Co atom dissolved interstitially in amorphous Zr2Al2O7, net charge +1, Fermi energy at midgap, cell average over ground-state sites / PBEsol on r2SCAN geometries (remark: not checked against measurements; a learned potential made the glass) / solution energy (against bulk Co): 1.66 eV / solution energy (against a free Co atom): -4.16 eV
amorphous In-Ga-O with In:Ga = 3:1, In atom (with a share of the trapped electrons; neighbours O at 2.10, 2.16, 2.17, 2.23 and 2.36 Å; nearest metal In at 3.21 Å; 2.29 Å from the defect) at an O vacancy (charge 0; the missing O was bonded to 4 In; nearest metals In at 1.7 Å, In at 2.3 Å, In at 2.6 Å, In at 2.7 Å and Ga at 2.9 Å) / LAK on r2SCAN geometries (remark: such values missed their lab check, which had only other elements; a learned potential made the glass; it may ionize in a larger cell) / quadrupole coupling C_Q of ¹¹⁵In: -219 MHz / field-gradient asymmetry η: 0.72
perovskite-type LaLuO3, (110) epilayer, +2% equibiaxial strain, Pnma / DFT-PBEsol (remark: not checked against measurements) / strain energy relative to the stress-free cell: 17.3 meV per formula unit / mean in-plane stress (positive if tensile): 2.7 GPa
aqueous Ga–N oxidation reaction between H2O2 and the Ga(OH)2(H2O)–NH2 molecular cluster model of GaN, 3 extra explicit H2O, [etchant] = 1 M, multistep oxidation pathway / ωB97M-V/SMD//B3LYP-D4 (remark: this method missed its lab check; includes the metal's uptake of water; the metal may hold too few waters) / Gibbs energy of the first transition state relative to the separated reactants (Ga-O forms and 2 H transfers, 25 °C): 56.3 kJ/mol
a Si dangling bond (backed by two Si and one O) with Sb in place of the Si near the interface of Al2O3 on Si(001), 0.6 Å into the Si from interface 2, the lower (001) face of Si against Al2O3 / HISS (remark: one site in one model; shallow levels aren't counted) / stable charge with the Fermi level at the VBM of Si: 0.00 e / stable charge with the Fermi level at the CBM of Si: -2 e
interstitial H in amorphous In-Ta oxide (In:Ta = 5:1), mean over sites, Fermi level at the conduction band minimum, against ½H2 / HISS (remark: a learned potential made the glass; not checked against measurements; single trapped electrons weren't searched, and may be lower in hybrids) / formation energy (charge +1): -0.30 eV / formation energy (charge -1, counting only the hydride at -1): 0.65 eV
V_As–F pair near the Al2O3/In0.5Ga0.5As(001) heterointerface, cation-terminated substrate, distance into In0.5Ga0.5As from interface 1: 2.0 Å (upper cation-terminated (001) face of In0.5Ga0.5As, Al2O3 overlayer) / HISS (remark: one site in one model; includes a wider rearrangement of the stack; not checked against measurements) / binding energy (positive if bound) relative to a free F atom (charge 0 before and after): 4.81 eV / binding energy (positive if bound) relative to a free F atom (charge -1 before and after): 3.87 eV / binding energy (positive if bound) relative to a free F atom (charge -2 before and after): 5.02 eV / binding energy (positive if bound) relative to a free F atom (Fermi level at the VBM of In0.5Ga0.5As): 4.60 eV / binding energy (positive if bound) relative to a free F atom (Fermi level at mid-gap of In0.5Ga0.5As): 4.31 eV / binding energy (positive if bound) relative to a free F atom (Fermi level at the CBM of In0.5Ga0.5As): 4.72 eV
gaseous Si(NH2)3, name: triamidosilicon / binary-encounter-Bethe (BEB) theory on G0W0 levels//ωB97X-D3(BJ) (remark: not checked against measurements) / total electron-impact ionization cross section at 8 eV: 0.165 Å² / total electron-impact ionization cross section at 10 eV: 0.494 Å² / total electron-impact ionization cross section at 12 eV: 1.31 Å² / total electron-impact ionization cross section at 15 eV: 2.67 Å² / total electron-impact ionization cross section at 20 eV: 5.18 Å² / total electron-impact ionization cross section at 30 eV: 8.76 Å²
adsorbate-free Ir(111) surface, ordered monolayer of the carboxylic acid C9H18O2 (R-COOH → RCOO* + ½ H2, R = octyl), 3.93 × 10¹⁴ molecules/cm², 1 per cell / rev-vdW-DF2 (remark: not checked against measurements; a thicker slab probably binds a little more strongly) / reaction energy per molecule (from the uncoated surface and the gas, negative if favourable): -1.36 eV / reaction energy per area (from the uncoated surface and the gas, negative if favourable): -5.3 eV/nm²
amorphous In-Ga-Zn-O (In:Ga:Zn = 2:3:1), O atom (bonded to 2 Ga and 2 Zn; 3.95 Å from the defect) at an O vacancy holding two H (charge +2; as one H on metal and a hydroxyl; the missing O was bonded to 2 In and 2 Ga; nearest metals Ga at 1.9 Å, Ga at 2.4 Å, In at 2.5 Å, In at 3.0 Å and In at 3.4 Å) / DFT (r2SCAN) (remark: such values missed their lab check; a learned potential made the glass) / quadrupole coupling C_Q of ¹⁷O: 3.81 MHz / field-gradient asymmetry η: 0.71
bilayer of α-In2Se3-type In2S3 (fourfold side up) on α-In2Se3-type In2S3 (fourfold side down) with its upper layer shifted 1/6 of the cell's long diagonal from AbBcA AcBbA stacking, at +4% biaxial strain, sites lettered from the bottom, anions in capitals, AbBcA BaCcB is at 1/3 / r2SCAN+rVV10 (remark: not checked against measurements) / energy relative to AbBcA BaCcB stacking: 75.23 meV per unit cell / interlayer spacing between the facing atomic planes: 3.295 Å / electrostatic potential step (vacuum above minus below): -1.2 mV
β-Si3N4(0001) with 6.0 NH2 and 6.0 NH per nm², band of the rock of NH2 bonded to Si (3 modes per cell) at the reacting site before the step N-H* + RuCp2 → N-Ru(C5H5)* + CpH, 1.5 nm² cell / rev-vdW-DF2 (remark: not checked against measurements) / infrared intensity (per cell, field normal to the surface): 3.6 km/mol